{"formula": "hexagonal Mg3CuAl3Ge2", "sg": "P-62m, No. 189", "case": "(10-10)-oriented surface, 17.4-Å-thick slab", "xc": "HSE06", "theoretical band gap [eV]": 0.0}
{"formula": "tetragonal LaPt2Zn4", "sg": "P42/mnm, No. 136", "xc": "PET-OMat-S (machine-learned potential)", "lowest optical phonon at the zone centre (negative if imaginary) [cm⁻¹]": 46.98}
{"formula": "tetragonal Mn2Fe5Al", "sg": "I4/mmm, No. 139", "case": "(100)-oriented surface, 5.8-Å-thick slab", "xc": "PBEsol", "remark": "doubtful", "net magnetic moment [μB/atom]": 1.2}
{"formula": "monoclinic Mo3Re2S10", "sg": "Cm, No. 8", "case": "two-dimensional structure, 1 ML", "xc": "rVV10", "electron affinity [eV]": 4.5}